First-principles data

Within r2SCAN + SOC, holes in Al2CO (#166) (remark: The undoped crystal's own electrons and holes change the coefficient by 10 μV/K or more up to 10¹⁸ per cm³ at 900 K, and the second set's often at heavier doping and lower temperature too. Those values hang on the gap, and on giving electrons and holes the same relaxation time. r2SCAN usually makes a gap too narrow. HSE06 gives these bands a gap of 1.76 eV) is found to have a Seebeck coefficient at 600 K (doping 1e+18 per cm³) of 671 μV/K, a Seebeck coefficient at 600 K (doping 1e+19 per cm³) of 473 μV/K, a Seebeck coefficient at 600 K (doping 1e+20 per cm³) of 274 μV/K and a Seebeck coefficient at 600 K (doping 1e+21 per cm³) of 83 μV/K.